DFT results

Q: What does HISS give for Si replacing P (10-fold site) in monoclinic Cs3RbCu2P2 [Pm, No. 6] (1-in-8 replacement)?
A: The calculated widest DOS gap near the Fermi level EF is 1.132 eV, the calculated energy gap between occupied and unoccupied states is 1.132 eV, the net μ_spin per cell is 1 Bohr magnetons and the largest atomic spin magnetic moment is 0.221 Bohr magnetons.